First-principles data

MoN8Ti7(1 0 0) slab in Fm-3m by the study of adsorption in BEEF-vdW (on RPBE's structures) → Bayesian error estimate σ for the adsorption energy of hydrogen (BEEF-vdW) 0.18 eV
Ga2Mg3S6 in R-3m by G₀W₀@r²SCAN (with r²SCAN's spin-orbit coupling added) → calculated lowest direct energy gap at the G0W0 level including spin–orbit interaction 3.01 eV, lowest direct bandgap relative to the fundamental bandgap (one-shot GW with spin-orbit interaction) 0.00 eV